First-principles data

With PBEsol with the coupling to phonons, we obtain for SmNi2As2 (P4/nmm) a linear specific heat coefficient of 5.49 mJ/(mol K²).
With AMSET without the carriers' screening of phonons (r2SCAN's bands fitted to HSE06's, with spin-orbit coupling), we obtain for monoclinic AgZnGaSe<sub>3</sub> (Cm, #8) a μ<sub>p</sub> from AMSET at 600 K and 10¹⁹ holes/cm³ of 12 cm² V⁻¹ s⁻¹.
With r2SCAN, we obtain for monoclinic Er<sub>2</sub>GaTe (C2/m, #12) (remark: 4f moments left out) a net magnetic moment μ of 0.0 Bohr magnetons per atom.
Calculations on orthorhombic Nd<sub>3</sub>AlO<sub>6</sub> (Cmc2<sub>1</sub>, #36) with HSE06+D3 (remark: 4f moments left out) yield a net magnetic moment μ of 0.0 Bohr magnetons per atom.
With r2SCAN+rVV10, we obtain for LiCr(PO4)F (P-1) (remark: the magnetic order is undecided) a maximum local magnetic moment of 2.41 μ_B, a saturation magnetization of 0.42 T and an E(lowest non-FM order) − E(FM) of 0.0 meV per magnetic atom.
Calculations on monoclinic SiTeS (P2<sub>1</sub>/c, #14) with r2SCAN+D4 yield a V/N of 30 Å³/atom.
With r2SCAN+U, we obtain for CaNdCoO4 (I4mm) (remark: 4f moments left out) a net magnetic moment μ of 0.0 Bohr magnetons per atom.
Calculations on orthorhombic Co<sub>13</sub>Ga<sub>3</sub> (Amm2, #38) with r2SCAN yield a V/N of 11 Å³/atom.